Compound & Space group & System & Functional & Remark & Formation energy [eV] \\
\hline
Hf$_{3}$Rh$_{2}$Al$_{3}$ intermetallic & P-62m, no. 189 & neutral Hf antisite on the Rh site, 24-atom cell, from the pure elements & HSE06 & doubtful: it includes the strain energy of another functional's geometry & 4.7 \\
NbPtCu$_{4}$ intermetallic & F-43m, no. 216 & neutral Cu monovacancy, 24-atom cell, from the pure elements & HSE06 & doubtful: it includes the strain energy of another functional's geometry & 0.5 \\
ScRh$_{2}$NiB (scandium rhodium nickel boride) & P4/mmm, no. 123 & neutral Sc monovacancy, 30-atom cell, from the pure elements & PBEsol & - & 5.7 \\
Zn$_{4}$SSe$_{2}$Te & Amm2, no. 38 & neutral Zn monovacancy (next to 2 S and 2 Se), 32-atom cell, from the pure elements & r2SCAN+D3(BJ)+SOC & - & 3.0 \\
LaAg$_{2}$Sn$_{2}$ intermetallic & I4/mmm, no. 139 & neutral Sn monovacancy, 25-atom cell, from the pure elements & LDA & doubtful: it includes the strain energy of another functional's geometry & 1.8 \\
Ni$_{2}$AuGa intermetallic & P4/mmm, no. 123 & neutral Au monovacancy, 32-atom cell, from the pure elements & HSE06 & doubtful: it includes the strain energy of another functional's geometry & 1.7 \\
Ga3Al5P6As2 & Pm & neutral Al vacancy (site 2 of 5), 32-atom cell, from the pure elements & PET-OMat-S+D3(BJ) (machine-learned potential) & - & 5.0 \\
HfTi$_{2}$O$_{6}$ (hafnium titanium oxide) & Cm, no. 8 & neutral native O interstitial, 36-atom cell, from the pure elements & r2SCAN+rVV10 & - & 1.5 \\